Calculated properties

Within PBEsol, Hf2S3Te [P3m1] (remark: doubtful: it includes the strain energy of another functional's geometry) is found to have an energy of formation of -1.49 eV/atom. Au5Ge [#12] was studied in PET-OMat-S (machine-learned potential), where its energy of formation equals 0.03 eV/atom. KRb3AuICl2 [#6] was studied in SOGGA (remark: doubtful: it includes the strain energy of another functional's geometry), where its energy of formation equals -1.33 eV/atom. Within HSE06, Ba2SrIn2AsP3 [#8] is found to have an energy of formation of -0.93 eV/atom. Within r2SCAN+rVV10, CuBi2CrO6 [#12] is found to have an energy of formation of -1.44 eV/atom. YPt6Sb [#123] was studied in MACE-MPA-0 (machine-learned potential), where its energy of formation equals -0.59 eV/atom. Within OFR2, ZrIn2Ga [#139] is found to have an energy of formation of -0.38 eV/atom. Y3AsBi2 [#164] was studied in LDA, where its energy of formation equals -1.24 eV/atom. Within MS-B86bl, SnHg2ZnTe4 [#115] is found to have an energy of formation of -0.18 eV/atom. Within BEEF-vdW, WNi4 [#87] is found to have an energy of formation of -0.09 eV/atom. GaAl3As2BiSb [#8] was studied in r2SCAN, where its energy of formation equals -0.31 eV/atom. Within LDA, Sr2SeI2 [#164] is found to have an energy of formation of -2.07 eV/atom. PbAgBi [#186] was studied in HSE06, where its energy of formation equals 0.03 eV/atom. Within r2SCAN, BaSrAg2P2 [P-3m1] is found to have an energy of formation of -0.89 eV/atom. Within HSE06, Al3NP2 [#44] is found to have an energy of formation of -0.82 eV/atom. SnInBiSe [#156] was studied in rev-vdW-DF2, where its energy of formation equals -0.19 eV/atom. Within r2SCAN, Sr2ScIn3O8 [Cm] is found to have an energy of formation of -2.55 eV/atom. Within SCAN, VGeAs [I4mm] is found to have an energy of formation of -0.24 eV/atom. Within PBEsol, ordered LiI0.25Cl0.25Br0.5 [#82] is found to have an energy of formation of -1.63 eV/atom. LaYCu2In6 [Amm2] was studied in r2SCAN, where its energy of formation equals -0.42 eV/atom. zinc aluminum selenide [#111] was studied in r2SCAN+D3(BJ) (remark: doubtful: it includes the strain energy of another functional's geometry), where its energy of formation equals -0.97 eV/atom. Within r2SCAN+rVV10, Fr3TeS [#174] is found to have an energy of formation of -1.18 eV/atom. YAg2In4 [#123] was studied in PBEsol, where its energy of formation equals -0.27 eV/atom. ordered Ge0.25Si0.75 [#122] was studied in MACE-MPA-0 (machine-learned potential), where its energy of formation equals 0.01 eV/atom.